First-principles data

Within binary-encounter-Bethe (BEB) theory on G0W0 levels//ωB97X-D3(BJ), gaseous GaH2(NHMe) (name: dihydrido(methylamido)gallium) (remark: this method missed its lab check) is found to have a peak total electron-impact ionization cross section of 9.66 Å².

Within binary-encounter-Bethe (BEB) theory on G0W0 levels//ωB97X-D3(BJ), gaseous W(OH)3 (name: trihydroxotungsten) (remark: not checked against measurements; a ground state's spin is unsure) is found to have a peak total electron-impact ionization cross section of 12.2 Å² and an electron energy at the peak of the ionization cross section of 81 eV.